Calculated properties

When the dissociation of adsorbed CH3CCH3 into adsorbed CH3CCH2 and H on the N/Ti-terminated TiN(100) surface is calculated with harmonic transition-state theory on optB88-vdW//rev-vdW-DF2 (remark: the same calculation in rev-vdW-DF2 missed its lab check on barriers), the log10 k_fwd (s⁻¹) at 200 °C is 5.5, the log10 k_fwd (s⁻¹) at 300 °C is 7.1, the log10 k_fwd (s⁻¹) at 400 °C is 8.2 and the log10 of the site-normalized backward rate constant in s⁻¹ at unit coverages, 300 °C is 5.6.
When (O2)_i in a-InGaZnO4 (3 K/ps quench) (adjacent to a void, where the charge 0 state is a triplet O2 molecule with no metal bound to either O) is calculated with DD-PBE0 (remark: a learned potential made the glass; not checked against measurements, and a related check on crystals missed; one site in one model), the correlation energy U including structural relaxation is -0.35 eV.
When a reaction intermediate of NbF5 + AlH3 → NbHF4 + AlH2F (ligand exchange, gas phase) (singlet, both breaking and forming bonds present) is calculated with ωB97M-V//ωB97X-D3(BJ) (remark: not checked against measurements), the enthalpy change from the free reactants at 298 K is -122.2 kJ/mol.
When TiCpCl3 adsorbed on Si-terminated C54-TiSi2(111) precovered with 8.8 Cl per nm² (1.36 nm² cell) is calculated with rev-vdW-DF2 (remark: the surface itself rearranges; the layer rearranges into a lower form than its reference; the search may have missed a lower arrangement of the layer; may include a further rebuilding of the surface), the longest Ti–C bond in the adsorbed species is 2.38 Å, the adsorbate C–C bond length is 1.42 Å and the longest Ti–Cl bond in the adsorbed species is 2.24 Å.